Calculated properties

RPBE gives a (100)-oriented surface of Sr5Bi3O (space group I4/mcm) a N adsorption energy (RPBE) of 0.84 eV. RPBE gives a (001)-oriented surface of ScTiGa4 (space group I-4m2) a N adsorption energy (RPBE) of -1.13 eV. RPBE predicts that the (0001) surface of Sr2Ni3 (space group R-3m) has a N adsorption energy (RPBE) of 0.23 eV. RPBE predicts that a (010)-oriented surface of BeAl4SbAs3Te (space group Cm) has a N adsorption energy (RPBE) of 0.65 eV. RPBE predicts that a (10-10)-oriented surface of LuZrBi2 (space group P-3m1) has a N adsorption energy (RPBE) of -0.94 eV. RPBE predicts that the (11-21) surface of MoCoP (space group P-62m) has a N adsorption energy (RPBE) of -1.13 eV. RPBE predicts that a (0001)-oriented surface of Tc3Co (space group R-3m) has a N adsorption energy (RPBE) of -1.03 eV. RPBE gives a (10-10)-oriented surface of LaNi2Zn3 (space group P6/mmm) a N adsorption energy (RPBE) of -1.09 eV.